Simulation summary

| Crystal | Space group | System | Method | Remark | Result |
|---|---|---|---|---|---|
| Sr2MnO3 | C2/c, no. 15 | - | GGA-PBEsol | not the ground state; doubtful: the gap is so narrow that the bands may be inverted | direction-averaged hole mass mh (harmonic mean) 2.761 m_e |
| Ge4SeTe3 | Pm | -1.6% uniaxial strain along [100] | DFT-LDA | doubtful: the gap is so narrow that the bands may be inverted | me* 0.12 m_e |